DFT results

[r²SCAN on r²SCAN+rVV10 geometries] clean (111) facet of bixbyite-structured In2O3, O atom (bonded to H and C; donating an H bond to O) of intact adsorbed acetic acid, 0.56 nm⁻² coverage (remark: at best metastable, as a reacted form is lower): ground-state Bader charge of O = -1.20 e, QTAIM charge of O in the presence of the core hole, including the hole's charge = -0.75 e, Bader electrons gained by the adsorbate upon core-hole creation (overestimates the charge transfer) = 0.27
[r2SCAN] amorphous oxide of Ga and Zn in the atomic ratio 1:1, Zn atom (neighbours O at 1.90, 1.92 and 1.93 Å; nearest metal Ga at 3.20 Å; 2.56 Å from the defect) at an O vacancy holding one H (charge 0; as H on metal; the missing O was bonded to 2 Ga and 2 Zn; nearest metals Zn at 1.8 Å, Ga at 2.1 Å, Zn at 2.6 Å, Ga at 2.8 Å and Zn at 3.1 Å) (remark: a learned potential made the glass; it may ionize in a larger cell; this form is never the stable one in HSE06): local s spin magnetization inside the PAW sphere = 0.019 electrons, p-projected spin density integrated over the atomic PAW sphere = 0.006 electrons, net spin of d character in the atom's projector augmented-wave sphere = 0.000 electrons
[PBEsol on HSE06 geometries] zircon-type hafnium(IV) silicate, Ti atom occupying a Hf lattice site neighboring an O-site vacancy (TiHf–VO), charge -2, spin 1, about Cs symmetry, nucleus: Si with 3 O at 1.69 to 1.70 Å, 2.85 Å from the atom with the most spin: integrated spin magnetization in the atom's Voronoi volume = 0.080 electrons
[rev-vdW-DF2] adsorbate-free Pt(111) surface, ordered monolayer of the phosphonic acid C10H6F17O3P (R-PO(OH)2 → RPO3* + H2, R = 1H,1H,2H,2H-perfluorodecyl), 1-molecule cell, 3 molecules/nm² (remark: this kind of calculation missed its lab check): d_SAM (top uncoated-surface atom to top adsorbate atom, excl. H) = 13.4 Å
[LC-ωPBE-D3(BJ)/SMD//B3LYP-D4] Si-O bond breaking in Si(CH2Cl)(CH3)2-OSiH3 by water attack in aqueous solution, as a cluster model of a silylated oxide or low-k film, +3 explicit H2O, pure H2O, associative (remark: this method missed its lab check; in ωB97M-V/SMD it lies below a neighboring minimum, so is no barrier from that side): relative Gibbs energy of TS2 (hydrogen transfer, 25 °C, separated reactants as zero) = 125.0 kJ/mol
[PBEsol ΔSCF on r²SCAN geometries] beta-gallia (C2/m), Ca atom occupying a Ga lattice site neighboring a Cl atom occupying an O lattice site (CaGa–ClO), charge 0, on the Ga site with 6 O at 1.94 to 2.07 Å and the O site with 3 Ga at 1.84 to 1.94 Å, atom: Cl with 2 Ga at 2.24 to 2.39 Å, 1 Ca at 2.55 Å and 3 O at 2.74 to 2.85 Å, part of the defect (remark: such values missed their lab check, which had only other elements): ΔEB(Cl 2p) relative to Cl_O (q = +1) = -0.47 eV
[ωB97X-D3(BJ)] association complex formed by IrCl(CO)3 and Al(C2H5)3 in the gas phase before they exchange ligands to yield Ir(C2H5)(CO)3 and Al(C2H5)2Cl, S = 0: Al–Cl distance (bond formed in the reaction) = 2.48 Å, MBO(Al–Cl) for the bond formed during the reaction = 0.40
[HSE06] alpha-quartz silicon(IV) oxide (P3_221), Cd atom occupying a Si lattice site (CdSi), charge +1, spin 3/2, about C1 symmetry, nucleus: O with 1 Si at 1.67 Å, with the most spin (remark: a lower, rearranged state exists): p-projected spin magnetization within the atom's PAW sphere = 0.749 electrons